## ferroelectric orthorhombic hafnium oxide, vacancy–Ti defect pair (V_{O}–Ti_{Hf}), charge -2, spin 1, on the O site with 4 Hf at a mean 2.18 Å, about C1 symmetry, nucleus: Hf with 6 O at 2.03 to 2.23 Å, 3.72 Å from the atom with the most spin
HSE06 results
remark: hardly checked against measurements for such a metal; the electron may be partly the host's own; the isotropic part lacks core polarization
isotropic component of the ¹⁷⁷Hf hyperfine tensor: 6.44 MHz
axial part (A∥ − A_iso)/2 of the ¹⁷⁷Hf hyperfine tensor: 0.68 MHz

## product complex (PC) for the ligand exchange SiHCl3(g) + In(CH3)3(g) → SiHCl2CH3(g) + In(CH3)2Cl(g), spin singlet
ωB97X-D3(BJ) results
length of the Si–Cl bond that is cleaved in the reaction: 3.48 Å
Mayer bond order of the reaction's scissile Si–Cl bond: 0.05
length of the In–C bond that is cleaved in the reaction: 4.72 Å
Mayer bond order of the reaction's scissile In–C bond: 0.00
Si–C distance (bond formed in the reaction): 1.84 Å
Si-C MBO (bond formed on reaction): 1.19